Calculated properties

crystal, space group, system, theory, result
Zr-Ag-Cd compound Zr₂AgCd, P4/mmm, -, r²SCAN, maximum atomic magnetic moment μ_max 0.52 μB; saturation magnetization 0.00 T; spin polarization ratio at the Fermi energy (absolute value) 0.00 %; FM stabilisation energy against the most favourable competing order -4 meV per magnetic atom
Tb4Pt3Zn, Pmm2, "neutral Zn vacancy, Zn-rich", r²SCAN, ΔEf 1.06 eV
Dy-Co-Sn compound DyCoSn₂, P4/nmm, -, r²SCAN+rVV10, shear modulus 21 GPa; Young's modulus E 58 GPa
samarium cobalt germanide (SmCoGe), Pnma, -, r²SCAN, mean E_vac for a set of vacancies 1.59 eV